Calculated properties

compound	symmetry	system	theory	remark	result
intermetallic MoV5	No. 65	-	DFT-HSE06	-	average DOS within approximately ±0.2 eV of the Fermi level 0.978 states/eV per atom
PH4Br	No. 129	+4.5% shear strain between [100] and [001]	MACE-MPA-0+D3(BJ) (machine-learned potential)	-	lowest ω_opt(Γ) (< 0 if imaginary) 68.56 1/cm
TeS2	R-3m	-3% biaxial strain in the (0001) plane	rVV10	without LO-TO splitting	ω_max(Γ) 297 1/cm
Sc6CuP2	P-62m	-	DFT-HSE06	-	bulk modulus B 88 GPa
ordered Ba0.5Ca0.5AgZn	No. 164	-	DFT-HSE06	-	lowest ω_opt(Γ) (< 0 if imaginary) 57.25 1/cm
intermetallic Hf3Sn	No. 194	-	DFT-PBEsol	-	cell volume per atom 21 Å³/atom
silver magnesium gallium oxide AgMg2GaO4	No. 121	-	PBEsol+U	-	CBM effective mass 0.27 m₀
TiCoAgCu	P4mm	at 2 GPa	HSEsol	-	average DOS within approximately ±0.2 eV of the Fermi level 0.688 states/eV per atom; average electron speed at the Fermi level 2.700 10⁵ m/s
intermetallic Ni3Ga2Al	No. 123	-	PET-OMat-S (machine-learned potential)	-	cell volume per atom 12 Å³/atom
intermetallic TaPdIn	No. 63	-	DFT-r2SCAN	-	electron-phonon coupling constant λ 0.305; average distance an electron travels between collisions at 300 K 7.057 nm
intermetallic WRuRhPt	No. 47	-	DFT (LDA)	-	average DOS within approximately ±0.2 eV of the Fermi level 0.824 states/eV per atom; average electron speed at the Fermi level 3.758 10⁵ m/s
niobium cadmium bromide NbCdBr4	No. 12	on the lattice of NbCdI4	HSE06+D3(BJ)	without LO-TO splitting	ω_max(Γ) 247 1/cm